| Formula | Space group | Method | Magnetic moment [μ_B/atom] |
|---|---|---|---|
| ruthenium tetraphosphide | C2/c | r²SCAN | 0.00 |
| Hf3TeSe5 | P31m | r²SCAN+rVV10 | 0.00 |